ThSeF2 (Pmmn), on the lattice of ThSF2 by HSE06 → computed bandgap 3.54 eV
AgNb$_{3}$Ta$_{2}$ (Cmmm, orthorhombic) by HSE06 → computed bandgap 0.00 eV
Pd$_{3}$Ti$_{3}$Ge$_{2}$Si (Imm2, orthorhombic) by HSE06 → computed bandgap 1.03 eV
ZnIrBa$_{2}$Se$_{6}$ (Fm-3m, cubic) by WC → computed bandgap 0.00 eV
WCdZnCaO$_{6}$ (R3, rhombohedral) by LDA → computed bandgap 2.89 eV
O10 P2 U1 Zn2 (C2/m) by PBEsol+SOC → computed bandgap 1.64 eV
Ga$_{2}$Cu$_{3}$Pt$_{3}$ (Pmmm, orthorhombic) by r²SCAN → computed bandgap 0.00 eV
Sn$_{7}$In$_{2}$ (P-31m, trigonal), +1% biaxial strain parallel to (0001), zero out-of-plane strain by TM → computed bandgap 0.00 eV